First-principles data

[r2SCAN+rVV10] 5-atom Pd cluster on bare β-Si3N4(0001), no reaction with the surface (remark: this method missed its lab check; the surface is metastable, as it has a lower form): relative energy of the upright or heaped isomer with respect to the flat-lying isomer = 1.74 eV